When Cl on O's site next to a vacancy of O in α-Al2O3 (space group R-3c) (charge 0, spin 1/2, about C1 symmetry, nucleus: Al with 5 O at 1.82 to 2.06 Å, 2.56 Å from the atom with the most spin) is calculated with r²SCAN on HSE06 geometries, the ²⁷Al quadrupolar coupling constant is -9.76 MHz and the Voronoi spin population of the atom is 0.214 electrons.